Calculated properties

crystal	symmetry	method	formation energy per atom [eV per atom]
tetragonal Ba2ZrMoO6	#123	HSE06	-2.9